monoclinic Sr2HfPbO6 (No. 12) was studied in MACE-MPA-0 (machine-learned potential), where its volume equals 14.5 Å³/atom.

Within DFT (PBE), orthorhombic GeSi5 (No. 44) (remark: doubtful) is found to have a m_e* of 0.27 m_0.

Within DFT (PBE), rhombohedral CdPbSSe (No. 160) (cell parameters taken from CdHgSSe) is found to have a calculated E_gap of 0.63 eV.

In experiments on Ni (Fm-3m), the bulk modulus is 176 GPa (fcc, commercial purity). cubic Ni (No. 225) was studied in revPBE, where its compression modulus equals 186 GPa.

Within DFT (LDA), monoclinic MgZnO2 (No. 15) (remark: doubtful: it includes the strain energy of another functional's geometry) is found to have an enthalpy of formation of -2.20 eV per atom.

SnGeO4 (Cmmm) (at 2.5 GPa) was studied in rev-vdW-DF2, where its calculated E_gap equals 0.49 eV.

Within DFT (PBE), A15 Zr3Au (Pm-3n) (+2% biaxial strain in the (110) plane, other dimensions held) is found to have an average DOS within approximately ±0.2 eV of the Fermi level of 1.123 states/eV per atom, a strain energy of 13.21 meV per atom and a mean in-plane stress σ_∥ (positive = tensile) of 4.810 GPa.

Within MACE-MPA-0 (machine-learned potential), monoclinic SnGe2O6 (No. 5) (ordering with C2 symmetry, 33% of pairs unlike) is found to have an enthalpy of formation of -1.69 eV per atom.